{"compound": "Sn3GeO8", "space_group": "Cmmm", "method": "PBEsol", "lattice parameter a [Å]": 6.613, "lattice constant b [Å]": 6.640, "length of lattice vector c [Å]": 6.277}
{"compound": "trigonal ZnBeSeTe", "space_group": "P3m1, #156", "system": "Li_Be, sublattice concentration 1/9", "method": "PBE", "lattice parameter a [Å]": 4.024, "length of lattice vector c [Å]": 6.665, "average bond length at the dopant site (4 nearest neighbors) [Å]": 2.588, "ΔV_atom/V_atom [%]": 1.179}